First-principles data

gaseous CrH2 (name: chromium dihydride) was studied in binary-encounter-Bethe (BEB) theory on G0W0 levels//ωB97X-D3(BJ) (remark: not checked against measurements), where its electron-impact total ionization cross section (TICS) at 10 eV equals 0.0686 Å², its electron-impact total ionization cross section (TICS) at 12 eV equals 0.648 Å², its electron-impact total ionization cross section (TICS) at 15 eV equals 1.64 Å², its electron-impact total ionization cross section (TICS) at 20 eV equals 2.90 Å², its electron-impact total ionization cross section (TICS) at 30 eV equals 4.31 Å² and its electron-impact total ionization cross section (TICS) at 50 eV equals 5.27 Å².

gaseous Rh(OAc)2 (name: bis(acetato)rhodium) was studied in binary-encounter-Bethe (BEB) theory on G0W0 levels//ωB97X-D3(BJ) (remark: not checked against measurements), where its electron-impact total ionization cross section (TICS) at 10 eV equals 0.104 Å², its electron-impact total ionization cross section (TICS) at 12 eV equals 0.792 Å², its electron-impact total ionization cross section (TICS) at 15 eV equals 2.71 Å², its electron-impact total ionization cross section (TICS) at 20 eV equals 7.04 Å², its electron-impact total ionization cross section (TICS) at 30 eV equals 13.7 Å² and its electron-impact total ionization cross section (TICS) at 50 eV equals 19.8 Å².

Within binary-encounter-Bethe (BEB) theory on G0W0 levels//ωB97X-D3(BJ), gaseous Fe(CO)(NO)2 (name: carbonyldinitrosyliron) (remark: not checked against measurements; spin-contaminated) is found to have an electron-impact total ionization cross section (TICS) at 10 eV of 0.293 Å², an electron-impact total ionization cross section (TICS) at 12 eV of 0.866 Å², an electron-impact total ionization cross section (TICS) at 15 eV of 1.73 Å², an electron-impact total ionization cross section (TICS) at 20 eV of 3.80 Å², an electron-impact total ionization cross section (TICS) at 30 eV of 7.63 Å² and an electron-impact total ionization cross section (TICS) at 50 eV of 11.4 Å².

gaseous WCl5(C2H4) (name: pentachloro(ethylene)tungsten) was studied in binary-encounter-Bethe (BEB) theory on G0W0 levels//ωB97X-D3(BJ) (remark: not checked against measurements), where its electron-impact total ionization cross section (TICS) at 10 eV equals 0.107 Å², its electron-impact total ionization cross section (TICS) at 12 eV equals 0.870 Å², its electron-impact total ionization cross section (TICS) at 15 eV equals 4.35 Å², its electron-impact total ionization cross section (TICS) at 20 eV equals 11.2 Å², its electron-impact total ionization cross section (TICS) at 30 eV equals 20.2 Å² and its electron-impact total ionization cross section (TICS) at 50 eV equals 27.0 Å².

Within binary-encounter-Bethe (BEB) theory on G0W0 levels//ωB97X-D3(BJ), gaseous GeCl2(PH3) (name: dichloro(phosphine)germanium) (remark: not checked against measurements) is found to have an electron-impact total ionization cross section (TICS) at 10 eV of 0.137 Å², an electron-impact total ionization cross section (TICS) at 12 eV of 1.00 Å², an electron-impact total ionization cross section (TICS) at 15 eV of 3.47 Å², an electron-impact total ionization cross section (TICS) at 20 eV of 7.55 Å², an electron-impact total ionization cross section (TICS) at 30 eV of 12.7 Å² and an electron-impact total ionization cross section (TICS) at 50 eV of 16.0 Å².

gaseous WCl4 (name: tungsten tetrachloride) was studied in binary-encounter-Bethe (BEB) theory on G0W0 levels//ωB97X-D3(BJ) (remark: not checked against measurements), where its electron-impact total ionization cross section (TICS) at 10 eV equals 0.249 Å², its electron-impact total ionization cross section (TICS) at 12 eV equals 0.570 Å², its electron-impact total ionization cross section (TICS) at 15 eV equals 2.73 Å², its electron-impact total ionization cross section (TICS) at 20 eV equals 7.47 Å², its electron-impact total ionization cross section (TICS) at 30 eV equals 13.4 Å² and its electron-impact total ionization cross section (TICS) at 50 eV equals 17.9 Å².

gaseous SiMe3(NMe2) (name: (dimethylamino)trimethylsilane (DMATMS)) was studied in binary-encounter-Bethe (BEB) theory on G0W0 levels//ωB97X-D3(BJ) (remark: not checked against measurements), where its electron-impact total ionization cross section (TICS) at 10 eV equals 0.274 Å², its electron-impact total ionization cross section (TICS) at 12 eV equals 0.862 Å², its electron-impact total ionization cross section (TICS) at 15 eV equals 2.86 Å², its electron-impact total ionization cross section (TICS) at 20 eV equals 7.98 Å², its electron-impact total ionization cross section (TICS) at 30 eV equals 15.2 Å² and its electron-impact total ionization cross section (TICS) at 50 eV equals 20.8 Å².

Within binary-encounter-Bethe (BEB) theory on G0W0 levels//ωB97X-D3(BJ), gaseous GeH(OH)2 (name: hydridodihydroxogermanium) (remark: not checked against measurements) is found to have an electron-impact total ionization cross section (TICS) at 10 eV of 0.116 Å², an electron-impact total ionization cross section (TICS) at 12 eV of 0.313 Å², an electron-impact total ionization cross section (TICS) at 15 eV of 1.09 Å², an electron-impact total ionization cross section (TICS) at 20 eV of 2.72 Å², an electron-impact total ionization cross section (TICS) at 30 eV of 5.13 Å² and an electron-impact total ionization cross section (TICS) at 50 eV of 7.21 Å².

Within binary-encounter-Bethe (BEB) theory on G0W0 levels//ωB97X-D3(BJ), gaseous SiCpMe (name: (cyclopentadienyl)(methyl)silicon) (remark: not checked against measurements) is found to have an electron-impact total ionization cross section (TICS) at 10 eV of 0.873 Å², an electron-impact total ionization cross section (TICS) at 12 eV of 2.14 Å², an electron-impact total ionization cross section (TICS) at 15 eV of 4.44 Å², an electron-impact total ionization cross section (TICS) at 20 eV of 8.79 Å², an electron-impact total ionization cross section (TICS) at 30 eV of 14.7 Å² and an electron-impact total ionization cross section (TICS) at 50 eV of 19.0 Å².

Within binary-encounter-Bethe (BEB) theory on Hartree-Fock orbitals with an ωB97M-V threshold, gaseous MgCp(vinyl) (name: (cyclopentadienyl)(vinyl)magnesium) (remark: not checked against measurements) is found to have an electron-impact total ionization cross section (TICS) at 10 eV of 0.543 Å², an electron-impact total ionization cross section (TICS) at 12 eV of 1.99 Å², an electron-impact total ionization cross section (TICS) at 15 eV of 3.96 Å², an electron-impact total ionization cross section (TICS) at 20 eV of 7.84 Å², an electron-impact total ionization cross section (TICS) at 30 eV of 13.4 Å² and an electron-impact total ionization cross section (TICS) at 50 eV of 17.7 Å².

Within binary-encounter-Bethe (BEB) theory on Hartree-Fock orbitals with an ωB97M-V threshold, gaseous Fe(OH)2 (name: dihydroxoiron) (remark: not checked against measurements) is found to have an electron-impact total ionization cross section (TICS) at 10 eV of 0.00940 Å², an electron-impact total ionization cross section (TICS) at 12 eV of 0.0517 Å², an electron-impact total ionization cross section (TICS) at 15 eV of 0.610 Å² and an electron-impact total ionization cross section (TICS) at 20 eV of 1.85 Å².

Within binary-encounter-Bethe (BEB) theory on G0W0 levels//ωB97X-D3(BJ), gaseous Ir(SiH3)(CO)3 (name: tricarbonyl(silyl)iridium) (remark: not checked against measurements) is found to have an electron-impact total ionization cross section (TICS) at 10 eV of 0.327 Å², an electron-impact total ionization cross section (TICS) at 12 eV of 1.46 Å², an electron-impact total ionization cross section (TICS) at 15 eV of 3.70 Å², an electron-impact total ionization cross section (TICS) at 20 eV of 7.64 Å², an electron-impact total ionization cross section (TICS) at 30 eV of 13.8 Å² and an electron-impact total ionization cross section (TICS) at 50 eV of 18.8 Å².

gaseous H2CS (name: thioformaldehyde) was studied in binary-encounter-Bethe (BEB) theory on G0W0 levels//ωB97X-D3(BJ) (remark: not checked against measurements), where its electron-impact total ionization cross section (TICS) at 10 eV equals 0.118 Å², its electron-impact total ionization cross section (TICS) at 12 eV equals 0.538 Å², its electron-impact total ionization cross section (TICS) at 15 eV equals 1.43 Å², its electron-impact total ionization cross section (TICS) at 20 eV equals 2.94 Å², its electron-impact total ionization cross section (TICS) at 30 eV equals 5.02 Å² and its electron-impact total ionization cross section (TICS) at 50 eV equals 6.47 Å².